| compound | space group | case | method | remark | result | experiment |
|---|---|---|---|---|---|---|
| CuBiS2 | Fdd2 | - | DFT-r2SCAN | - | calculated smallest direct gap 0.884 eV | CuBiS2 (Pnma): band gap = 1.65 eV (approximate value) |
| AlTa3 | - | thin (010)-oriented layer, thickness ≈ 10 Å, indices referred to the ordered cell | DFT-HSE06 | - | electronic DOS in a window of about ±0.2 eV centered on the Fermi energy 0.616 states/eV per atom | - |
| ZnNiLa | P-62m | - | MS-B86bl | - | formation energy per atom -0.4 eV atom⁻¹ | - |
| purple plague (AuAl2) | Fm-3m | Hf_Au center, site fraction 1/16 | r2SCAN+SOC | doubtful | energy of substitution 3.6 eV | - |
| Fe8Ni | I4/mmm | - | PET-OMat-S (machine-learned potential) | - | formation energy per atom 0.0 eV atom⁻¹ | - |
| CuAuYMg (110) surface | F-43m | 9.5-Å-thick slab | DFT-PBEsol | - | electronic DOS in a window of about ±0.2 eV centered on the Fermi energy 0.738 states/eV per atom | - |
| AlKS2 | C2/c | - | DFT-r2SCAN | - | V/N 27 Å3/atom | - |
| Zn2LaMg2 | - | thin (100)-oriented layer, ≈9-Å-thick layer with the outermost La substituted by Y, indices in the ordered crystal's lattice basis | HISS | - | electronic DOS in a window of about ±0.2 eV centered on the Fermi energy 0.538 states/eV per atom | - |